hybrid DFT (HSE06) predicts that trigonal BaBr6CsSb (P312) has a computed smallest direct gap of 3.934 eV.
DFT (r2SCAN) gives hexagonal CGaHf2 (P63/mmc) a cell length a of 3.279 angstrom, a lattice parameter c of 13.92 angstrom, a D_calc of 11.24 g/cm^3, a nearest-neighbor distance averaged over all atoms of 2.432 angstrom and a min. NN distance for Ga of 2.929 angstrom.
LAK predicts that cubic BN3Zr4 (Pm-3m) has an enthalpy of formation of -1.58 eV per atom.
OFR2 predicts that cubic AlScZn4 (F-43m) has a DOS near E_F (about ±0.2 eV) of 0.470 states/eV per atom.
PET-OMAD-S (machine-learned potential) gives tetragonal GeSbV (I4mm) (remark: without LO-TO splitting) a highest phonon wavenumber at q = 0 (without LO–TO splitting) of 232 cm-1.
DFT (r2SCAN) predicts that monoclinic BrCaClH2O2Sr (Cm) (on the lattice of SrH2PbO2BrCl) has a lowest ω_opt(Γ) (< 0 if imaginary) of 51.97 cm-1, a ⟨ε_∞⟩ of 2.816 and a static refractive index n(0) averaged over directions of 1.678.
DFT (r2SCAN) gives delafossite CuAlO2 (R-3m) (-1% uniaxial strain along [0001]) an average strain perpendicular to the loading direction of 0.237 %.
DFT (PBEsol) gives trigonal Au2Ga2ScSr (P-3m1) a DOS near E_F (about ±0.2 eV) of 0.467 states/eV per atom.